Calculations on HfPdBa$_2$O$_6$ (space group Fm$\bar{3}$m) with DFT-r2SCAN yield a VB1–VB2 splitting of 0.00 eV.